r2SCAN with HSE06 band edges gives F replacing O in Ca1 O5 Ti2 (Pbam) (4f site at (0, 0.5, 0.29), at the chemical potential limit giving the lowest defect formation energy) (remark: further charges may be stable) a formation energy with Fermi level in mid gap of -1.36 eV.
r2SCAN with HSE06 band edges predicts that Ni replacing Zr in O8 Sr2 Zr3 (C2/m) (Wyckoff site 4h, x = 0, y = 0.26, z = 0.5) (remark: further charges may be stable) has an emission width at 300 K (electron capture at charge -1) of 0.75 eV.
DFT-HSE06 gives the (001) surface of CaWO4 (P2/c) (ending in O over O, from the bulk band edges) an ionization potential of 8.55 eV.
DFT-r2SCAN predicts that Co1 Ga1 Zr1(11-21) (P-62m) (CoGa termination above ZrGa2 and, on the other side, 2 Co termination above 2 Zr) has a mean surface energy of 1.90 J/m² and a mean tensile surface stress averaged over directions of 1.6 N/m.
DFT-HSE06 gives Ba2 Ge1 S10 Sb4(101) (P42/mbc) (S termination above a half-occupied layer of Ba, a half-occupied layer of S, a half-occupied layer of Ba, SbS, Sb and SbS, from the bulk band edges) an electron affinity of 3.17 eV.
r2SCAN with HSE06 band edges gives La on Ca's site in cotunnite-type CaH2 (Pnma) (in the growth that favours it most) (remark: further charges may be stable) a formation energy with Fermi level at valence band top (charge +1) of -2.39 eV and a formation energy with Fermi level at valence band top (charge -1) of 4.89 eV.
DFT-r2SCAN predicts that the (10-10) surface of SrHgSn (P63mc) (ending in 2 Sr over HgSn) has a work function of 2.19 eV.
r2SCAN+rVV10 with HSE06 band edges predicts that Mg replacing In in Ba4 In2 Se5 Te2 (P4/mbm) (remark: further charges may be stable) has a transition level above valence band (0/-1) of 0.41 eV and a transition level below conduction band (0/-1) of 2.26 eV.
r2SCAN with HSE06 band edges predicts that Cu on Mg's site in Cu2MgTiS4 (I-42m) (in the growth that favours it most) (remark: further charges may be stable) has a formation energy with Fermi level at valence band top (charge -1) of 0.80 eV.
r2SCAN with HSE06 band edges predicts that a missing Ag atom in Ag2 Ge1 Hg1 S4 (Pc) (Wyck. 2a, frac. coords. 0.23 0.32 0.75, most defect-favoring growth limit) (remark: further charges may be stable) has a formation energy with Fermi level in mid gap of 0.33 eV.
r2SCAN+rVV10 gives the (20-1) surface of BiTeS (C2/m) (ending in S over Te) a tensile surface stress averaged over directions of 0.0 N/m.
r2SCAN+rVV10 with HSE06 band edges predicts that Si vacancy in GeSiS3 (P21/c) (remark: further charges may be stable) has a unpaired electrons (charge 0) of 0.00, a unpaired electrons (charge -1) of 1, a unpaired electrons (charge -2) of 0.00 and a unpaired electrons (charge -4) of 0.00.
DFT-HSE06 gives Ga1 Nb2 Rh2 Sb1(101) (I-42d) (a half-occupied layer of Rh termination above NbSb, Rh and NbGa, from the bulk band edges) an ionization potential of 4.52 eV.
DFT-r2SCAN gives ordered Rb0.5Li0.5F(010) (C2/c) (2 Rb termination above F, from the bulk band edges) an electron affinity of -0.87 eV.
r2SCAN+U gives F12 Mn3 Sr1 Tl4(100) (Im-3m) (a half-occupied layer of Tl4F2 termination above F) a tensile surface stress averaged over directions of 0.5 N/m.
DFT-r2SCAN gives UCr6P4 (P-6m2) a states at Fermi level with spin-orbit coupling of 0.46 per eV per atom.
DFT-HSE06 predicts that Al on Ga's site next to interstitial F in wurtzite GaN (P63mc) (remark: Al_Ga–F_i can rearrange into a lower defect) has a net spin moment (charge +1) of 0 μB and a net spin moment (charge -1) of 0 μB.
r2SCAN with HSE06 band edges gives a missing O atom in orthorhombic perovskite SrSnO3 (Pnma) (crystallographic site 4c, frac. coords. [0.49, 0.25, 0.57]) (remark: further charges may be stable) a transition level above valence band (+2/+1) of 2.51 eV, a transition level below conduction band (+2/+1) of 1.02 eV, a transition level above valence band (+1/0) of 2.71 eV and a transition level below conduction band (+1/0) of 0.82 eV.
DFT-HSE06 predicts that a substitutionally disordered alloy of Ti0.95Hf0.05O2 (Pbca) has a calculated band gap with spin-orbit coupling of 3.91 eV and a calculated gap bowing of 1.33 eV.
r2SCAN+rVV10 with HSE06 band edges predicts that O on P's site in Sr2CaP2 (Ibam) (in the growth that favours it most) has a formation energy with Fermi level at valence band top (charge +1) of 0.91 eV, a formation energy with Fermi level at valence band top (charge 0) of 1.99 eV and a formation energy with Fermi level at valence band top (charge -1) of 3.75 eV.
r2SCAN with HSE06 band edges gives Ni replacing Sn in stannite-type Cu2ZnSnS4 a unpaired electrons (charge -1) of 3.
DD-RSH-CAM gives a missing S atom in Ag2 Bi1 S4 Sb1 (Imma) (Wyckoff site 8h, x = 0, y = 0.0, z = 0.75) (remark: further charges may be stable; By its imaginary polar vibration the perfect crystal would distort at 0 K, and these numbers are for the undistorted form) a transition level above valence band (+2/0) of 0.50 eV and a transition level below conduction band (+2/0) of 0.44 eV.
DFT-r2SCAN gives Ir2 P2 Sr1(0001) (P3221) (Ir termination above P) a work function of 4.15 eV.
DFT-r2SCAN gives Ca3 O4 Zn1 (P4/mmm) a volume of 12.8 Å³/atom.